La4Co3Ni in Pmm2 | PBE | total magnetic moment per atom 0.00 Bohr magnetons per atom